First-principles data

In2CrF5 (space group C2/m) was studied in r²SCAN + spin-orbit coupling, where its MAE density equals 0.011 MJ/m³ and its MAE equals 0.0090 meV per magnetic atom.
MnTi(SO4)3 (space group R3c, rhombohedral) was studied in r²SCAN+U, where its electron DOS mass mde equals 12 m_0, its effective density of states in the conduction band at 300 K equals 1.1e+21 per cm³, its separation between the lowest conduction band and the next one of the same spin equals 0.00 eV, its DOS effective mass m*_DOS (holes) equals 29 m_0, its valence band effective density of states Nv at 300 K equals 4e+21 per cm³ and its energy separation to the next valence band of the same spin equals 0.00 eV.
Ni6RhPt (space group P4/mmm, tetragonal) was studied in DFT (r2SCAN), where its average Ni Bader charge equals 0.17 e, its average Rh Bader charge equals -0.33 e and its average Pt Bader charge equals -0.70 e.
Within r²SCAN + spin-orbit coupling, LiSr3AuO6 (space group R-3c, rhombohedral) is found to have a spin-splitting energy ΔE (VB) of 0.00 meV, a spin-splitting parameter α of the valence band of 0.00 eV Å, a magnitude of the conduction-band spin splitting of 0.00 meV and a conduction-band spin-splitting coefficient α of 0.00 eV Å.